First-principles data

According to RPBE//rev-vdW-DF2, the conversion of adsorbed NH3 and adsorbed oxygen into adsorbed NH2 and adsorbed OH on Mo(111) (remark: not checked against measurements) has a ΔE_rxn (species adsorbed separately) of -0.15 eV.
At the optB88-vdW//rev-vdW-DF2 level, the reaction Cu(Me-amd)* → Cu(CH3NC(CH3)NCH2)* + H* on Al-terminated θ-CuAl2(001) (Me-amd: N,N'-dimethylacetamidinate) (remark: this method puts whole depositions too far uphill) shows a ΔE_rxn (species adsorbed separately) of 0.12 eV.
At the rev-vdW-DF2 level, the reaction CH2CH* → CH2C* + H* on Rh(211) (remark: not checked against measurements) shows a ΔE_rxn (species adsorbed separately) of -0.41 eV.
According to r2SCAN+rVV10, the etch step (*Si)SiHF2 → *SiH + SiF2(g) (SiF2 leaving) on Si(111) whose top-layer Si atoms each carry one H (periodic surface cell, 1.15 nm² in area) (remark: not checked against measurements) has an energy change of the surface reaction up to the adsorbed products, without desorption of 1.56 eV.
According to optB88-vdW//r2SCAN+rVV10, the reaction Mo(PhEt)(PhEt·H)* + H2 → MoH(PhEt)* + PhEt·H2 on amorphous SiO2 with 4.1 OH per nm², carrying the product of O-H* + Mo(PhEt)2 → O-Mo(PhEt)(PhEt·H)* (1.45 nm² of surface per supercell) (remark: not checked against measurements; one patch of a glass that a learned potential made; the precursor's own reaction is doubtful; the slab has a lower form) has an energy of the adsorbed products relative to the separated reactants of 0.52 eV, an E(separated products) − E(separated reactants) of 1.88 eV and a ΔE_des (gaseous product) of 1.36 eV.
According to r2SCAN+rVV10//rev-vdW-DF2, the reaction Ti(C2H4)I3* → TiI3* + C2H4* on Al-terminated γ-TiAl(110) (remark: this method puts whole depositions too far uphill; the slab's lower magnetic state isn't used) has a ΔE_rxn (species adsorbed separately) of 0.31 eV.
According to optB88-vdW//rev-vdW-DF2, the elementary step TiF4* + * → TiF3* + F* on Al3Ti(110) with Al termination (remark: this method puts whole depositions too far uphill) has a ΔE_rxn (species adsorbed separately) of 0.85 eV.
At the rev-vdW-DF2//r2SCAN+rVV10 level, the reaction [C2H3O2]* + Mo(MeCp)(CO)2(NO) → [C2H3O2]Mo(MeCp)(CO)(NO)* + CO (Mo(MeCp)(CO)2(NO) = dicarbonyl(methylcyclopentadienyl)(nitrosyl)molybdenum) at a full inhibitor layer of acetic acid (bound by AcOH → C2H3O2* + ½ H2; 5.6 per nm²) on TiN(100) (clean surface) (1.78 nm² of surface per supercell) (remark: not checked against measurements; other bonds change too) shows an energy of the adsorbed products relative to the separated reactants of 1.70 eV and an E(separated products) − E(separated reactants) of 1.84 eV.
According to optB88-vdW//r2SCAN+rVV10, the reaction Zr(NMe2)4 → Zr(NMe2)3* + NMe2* (Zr(NMe2)4 = tetrakis(dimethylamido)zirconium) at a full inhibitor layer of (dimethylamino)trimethylsilane (bound by SiMe3(NMe2) + H* → SiC3H9* + C2H7N; 3.0 per nm²), less one molecule per cell, on monoclinic ZrO2(-111), hydroxylated (4.5 bridging OH per nm²) (1.33 nm² of surface per supercell) (remark: not checked against measurements; other bonds change too) has an energy of the adsorbed products relative to the separated reactants of -1.68 eV.
According to optB88-vdW//rev-vdW-DF2, the bond scission of adsorbed CHCH2OH that gives CCH2OH* and H* on ruthenium (0001) (remark: not checked against measurements) has a ΔE_rxn (species adsorbed separately) of -0.44 eV.
At the optB88-vdW//rev-vdW-DF2 level, the reaction Al(CH2CHCH2)(CH3)* → Al(CH3)* + CH2CHCH2* on Al/Ir-terminated IrAl(110) (remark: this method puts whole depositions too far uphill) shows a ΔE_rxn (species adsorbed separately) of -0.52 eV.
At the r2SCAN+rVV10//rev-vdW-DF2 level, the surface reaction Mo(NH2)Cl5(ads) → Mo(NH2)Cl4(ads) + Cl(ads) on the Mo/N-terminated (001) plane of β-Mo2N (remark: this method puts whole depositions too far uphill; may include the slab's own magnetism) shows a ΔE_rxn (species adsorbed separately) of -3.08 eV.
According to RPBE//rev-vdW-DF2, loss of the last ligand from Al(N(CH3)3)* to form Al* and N(CH3)3* on W(110) (remark: this method puts whole depositions too far uphill) has a ΔE_rxn (species adsorbed separately) of 0.80 eV.
At the rev-vdW-DF2 level, the reaction SiH2Cl* → SiH2* + Cl* on Ni/Si-terminated NiSi(111) (remark: not checked against measurements) shows a ΔE_rxn (species adsorbed separately) of -0.50 eV.
At the RPBE//rev-vdW-DF2 level, the reaction cyclo[CH(SiCl3)CHCHCHCH]* → (Cp)* + SiCl3* on Si-terminated NbSi2(10-12) (remark: not checked against measurements) shows a ΔE_rxn (species adsorbed separately) of -0.03 eV.
According to r2SCAN+rVV10//rev-vdW-DF2, the reaction Mo((CH3)3CN)2(N(CH3)2)2* → Mo(CH3C(CH2)(CH3)N)((CH3)3CN)(N(CH3)2)2* + H* on Si-terminated tetragonal MoSi2(112) (remark: this method puts whole depositions too far uphill) has a ΔE_rxn (species adsorbed separately) of -0.61 eV.
At the optB88-vdW//rev-vdW-DF2 level, the reaction ZrI4* + Si* → ZrI3* + SiI* on Si-terminated ZrSi2(021) (axes c < a < b) (remark: this method puts whole depositions too far uphill) shows a ΔE_rxn (species adsorbed separately) of -0.24 eV.
According to optB88-vdW//r2SCAN+rVV10, the reaction N-H* + Ru(C6H6)(chd) → N-Ru(C6H6)(chd·H)* (Ru(C6H6)(chd) = (benzene)(1,3-cyclohexadiene)ruthenium) on a-Si3N4 surface bearing 4.3 NH2 groups and 4.3 NH groups per nm² (1.16 nm² of surface per supercell) (remark: not checked against measurements; its edge-sharing tetrahedra may be unusually reactive; one patch of a glass that a learned potential made; other bonds change too; the slab has a lower form) has an energy of the adsorbed products relative to the separated reactants of -0.26 eV.
According to r2SCAN+rVV10//rev-vdW-DF2, the elementary step SiBrCl* + * → SiBr* + Cl* on Mo3Si(110) with Si termination (remark: not checked against measurements) has a ΔE_rxn (species adsorbed separately) of 0.03 eV.
At the r2SCAN+rVV10 level, the etch step H(g) → H (on the site's own Si), with the surface's Ge-Si parted (the first reaction of H• near the Si-Ge dimer bond of (*Ge)2(*GeH)SiH) on Si0.5Ge0.5(100)-(2×1) slab with every dimer atom bonded to a single H (initial Si site coordination: 1 H at 1.49 Å + 3 Ge at 2.38/2.39/2.44 Å, A_cell = 1.22 nm²) (remark: not checked against measurements; one random arrangement of the alloy) shows a product energy with respect to the separated reactants of -1.21 eV.
According to r2SCAN+rVV10//rev-vdW-DF2, the reaction TiBr4* + Si* → TiBr3* + SiBr* on Si-terminated TiSi(210) (axes b < c < a) (remark: this method puts whole depositions too far uphill) has a ΔE_rxn (species adsorbed separately) of 0.00 eV.
At the HSE06-D3(BJ)//r2SCAN+rVV10 level, the reaction [C5H13O2Si]* + Ru(tmm)(CO)3 → [C5H13O2Si]Ru(tmm)(CO)2* + CO (Ru(tmm)(CO)3 = tricarbonyl(trimethylenemethane)ruthenium) at a full inhibitor layer of trimethoxy(propyl)silane (bound by Si(nPr)(OMe)3 + H* → SiC5H13O2* + CH4O; 1.6 per nm²) on a-Ta2O5 with an OH site density of 4.7 sites/nm² (1.27 nm² of surface per supercell) (remark: not checked against measurements; one patch of a glass that a learned potential made; the slab has a lower form) shows an energy of the adsorbed products relative to the separated reactants of 0.90 eV and an E(separated products) − E(separated reactants) of 1.08 eV.
According to rev-vdW-DF2, c-[CH2CHCHCH2CHCHCHCH]* + O* → c-[CH2CHCHCHCHCHCHCH]* + OH* on Cu(111) (remark: not checked against measurements) has a ΔE_rxn (species adsorbed separately) of -0.73 eV.
According to optB88-vdW//rev-vdW-DF2, the surface reaction CoCl(ads) + H(ads) → Co(ads) + HCl(ads) on Co(0001) (remark: this method puts whole depositions too far uphill) has a ΔE_rxn (species adsorbed separately) of 1.68 eV.
At the r2SCAN on r2SCAN+rVV10 geometries level, the reaction B-C + NH3 → B-NH2 + H-C of one molecule with one B-C bond in amorphous SiBCN with 8 at.% H (Si28B24N54C8H10 model) (scissile bond 1.72 Å, one site picked for a low-lying TS, B reaction center bound to 1 N and 2 C, departing C bound to 4 B at 87°, 109° and 119° from the scissile bond) (remark: the same calculation in r2SCAN+rVV10 missed its lab check on reaction energies; the glass is a bond-switching model; this glass's gap and easiest reactions may be those of defects) shows a Δ_rE relative to the infinitely separated molecule and glass, negative if exoergic of -1.15 eV.
According to RPBE//r2SCAN+rVV10, the etch step *IrCl3 + *Cl → IrCl4(g) (the Ir is an adatom, and takes Cl from the terrace) on Ir(111) with 3.9 Cl/nm² on the terrace (periodic surface cell, 1.02 nm² in area) (remark: not checked against measurements; the open-shell product is less sure) has an energy of reaction with the products at infinite separation of 2.39 eV, an energy to desorb the gaseous product of 1.96 eV and a desorption energy of the gaseous product relative to its most stable adsorbed state found of 2.21 eV.
At the RPBE//rev-vdW-DF2 level, the reaction Ni(CH2CHCH)* → Ni* + CH2CHCH* on Ni-terminated δ-Ni2Si(100) (axes b < a < c) (remark: this method puts whole depositions too far uphill) shows a ΔE_rxn (species adsorbed separately) of 0.03 eV.